compound	space group	case	theory	remark	result
ordered GaTe$_{0.5}$Se$_{0.5}$	P$\bar{6}$m2	-	PBE+D3(BJ)	-	isotropic shear modulus μ (Hill approximation) 19.16 GPa; polycrystalline Young's modulus (Hill) 47.27 GPa; C11 80.81 GPa; C12 21.99 GPa; C13 11.98 GPa; C33 36.06 GPa
TiSiC2	R3m	+1% uniaxial strain along [0001]	DFT (PBE)	-	unit-cell parameter a 3.185 Å; lattice constant c 16.27 Å; mass density 3.483 g/cm³; mean nearest-neighbour (NN) spacing 1.946 Å; shortest Si–neighbor distance in the first coordination shell 1.922 Å; distance from silicon to the furthest atom in its first coordination sphere 1.931 Å
ordered Mg$_{0.5}$Hg$_{0.5}$O	P3m1	-	PET-OMat-S (machine-learned potential)	-	C44 25.54 GPa
TiVO$_{4}$	I$\bar{4}$m2	-	revTPSS	-	N(E) within ~0.2 eV of E$_{F}$ 0.528 states/eV per atom; spin polarization P close to the Fermi level 98.82 %; max. atomic spin moment m$_{s}$ 0.990 Bohr magnetons
L10 FePd	-	(100)-layered antiferromagnetic order	r2SCAN+rVV10	doubtful: it includes the strain energy of another functional's geometry	energy relative to the ferromagnetically initialized state 128.5 meV per Fe atom
In$_{3}$PSb$_{2}$	I4/mmm	-	r2SCAN meta-GGA	-	mean atomic volume 25.9 Å3/atom
ordered Sn$_{0.25}$Ge$_{0.75}$S$_{0.5}$Se$_{0.5}$	Imm2	-	HSE06@PBE	-	computed minimum direct band gap 0.687 eV
MnFe2Co4Ni5	Pmm2	-	DFT (PBE)	-	net spin moment 1.48 μ_B/atom
ordered Ba$_{0.75}$Sr$_{0.25}$MoO$_{4}$	P1	biaxial ε$_{∥}$ = +1.5%, (010) plane	DFT (PBEsol)	doubtful	harmonic average of the effective mass of holes over crystal directions 3.107 m₀
Pb2FeB2O6	P21/c	-	PBE+U	-	heat of formation -2.15 eV atom⁻¹
ordered Mg$_{0.25}$Zn$_{0.75}$Te	Amm2	biaxial ε$_{∥}$ = +1.5%, (001) plane	DFT (PBEsol)	-	elastic strain energy 1.893 meV/atom; average in-plane normal stress (+ tensile, − compressive) 0.867 GPa
ScAlNb2O8	Cm	-	r2SCAN meta-GGA	-	mass density 4.178 g/cm³; mean nearest-neighbour (NN) spacing 1.897 Å; unit-cell parameter a 12.51 Å; unit-cell parameter b 3.841 Å; lattice constant c 6.679 Å; β (conventional cell) 107.2 °
GeSn3O8	P-4m2	-	PW91	-	average electron effective mass 0.22 m₀
PbZrTa$_{2}$Se$_{8}$	Cm	-	DFT (PBEsol)	-	mass density 6.407 g/cm³; mean nearest-neighbour (NN) spacing 2.500 Å; unit-cell parameter a 19.07 Å; unit-cell parameter b 4.947 Å; lattice constant c 7.281 Å; β (conventional cell) 102.8 °
Y3Al5N8	Cmm2	-	DFT-LDA	-	heat of formation -1.56 eV atom⁻¹
Hg4As	R-3m	-	DFT (PBE)	-	heat of formation 0.21 eV atom⁻¹